First-principles data

[r²SCAN+D3(BJ)] Nb2Se3Te (#187): formation energy = -0.85 eV atom⁻¹
[DFT-HSE06] Ag2InGaSe4 (I-4): formation energy = -0.57 eV atom⁻¹
[DFT-PBEsol] LuScHf2Ge8 (#8): formation energy = -0.62 eV atom⁻¹
[r²SCAN-L] MgZn4Se3Te2 (Cm) (remark: doubtful: it includes the strain energy of another functional's geometry): formation energy = -0.79 eV atom⁻¹
[DFT-r2SCAN] PdCuIn2 (#225): formation energy = -0.23 eV atom⁻¹
[SevenNet-0 (machine-learned potential)] SrPtO3 (#182): formation energy = -1.49 eV atom⁻¹
[DFT-PBEsol] CdGe2O5 (#15): formation energy = -1.58 eV atom⁻¹
[DFT-r2SCAN] Co4Pt (#71): formation energy = -0.06 eV atom⁻¹